Simulation summary

According to r2SCAN, NaLi2In4Rh5F30 [P-3] has a shear modulus μ of 28 GPa and a modulus of elasticity of 69 GPa.

At the the study of a defect in HSE06 (on r²SCAN's structures) level, Ga replacing Zn in tetragonal LuZnAsO [P4/nmm] shows a HSE06 defect acceptor level above the VBM of 1.32 eV, a HSE06-calculated depth ΔE of the deepest defect level from the closer of E<sub>c</sub> and E<sub>v</sub> of 0.37 eV and a HSE06 gallium donor ionization energy of 0.37 eV.